First-principles data

Q: What does DFT (PBE) give for SnReO5 (space group I4mm) (under 1.5 GPa)?
A: The density of states at the Fermi level is 0.364 states/eV per atom.

Q: What does DFT (PBE) give for γ-lithium arsenate (space group Pnma) (+1.5% equibiaxial strain in (001), other strain components zero)?
A: The strain-induced change in total energy is 1.942 meV/atom and the average of the two in-plane principal stresses (tension taken as positive) is 2.264 GPa.

Task: estimate the rev-vdW-DF2 result for 2H-tungsten ditelluride (remark: doubtful).
Answer: orientationally averaged effective hole mass (harmonic average) 0.479 m0

Task: estimate the hybrid DFT (HSE06) result for Ba3ZrOsO7 (space group I4mm) (lattice fixed to that of Sr3ZrOsO7) (remark: doubtful: the run may have ended in a false, metastable or unconverged electronic or spin state).
Answer: net spin moment 0.08 μB per atom

Q: What does DFT (PBE) give for tetragonal hafnium oxide ((110) in-plane biaxial strain of -3%)?
A: The strain-induced change in total energy is 29.00 meV/atom and the average of the two in-plane principal stresses (tension taken as positive) is -14.51 GPa.

Q: What does DFT (PBEsol) give for Pb2NbSnO6 (space group P4mm)?
A: The cell volume per atom is 14.3 A^3/atom.

Task: estimate the BLYP result for PbVO2S (space group P4/mmm) (under 6 GPa).
Answer: net spin moment 0.20 μB per atom

Task: estimate the DFT (r2SCAN) result for Sc3Si2N3O4 (space group I-4m2) (under 7.5 GPa).
Answer: volume strain εV -2.773 %

Q: What does SCAN give for B2 MgAg?
A: The density of states within about 0.2 eV of the Fermi energy is 0.257 states/eV per atom and the average band velocity magnitude at EF is 13.94 10⁵ m/s.

Q: What does DFT (PBE) give for NbMoCN (space group P3m1) (uniaxially strained by +1.5% along [0001], zero transverse strain)?
A: The theoretical VBM–CBM gap is 0.00 eV.

Task: estimate the DFT-LDA result for LaLuAl2O6 (space group Imm2).
Answer: orientationally averaged effective hole mass (harmonic average) 0.982 m0

Q: What does DFT (PBE) give for BaZrO3 (space group Pm-3m) (on the lattice of BaTiO3)?
A: The nearest-neighbor distance averaged over all atoms is 2.177 Å and the mean bond length between the Zr site and its 6 nearest neighbours is 2.010 Å.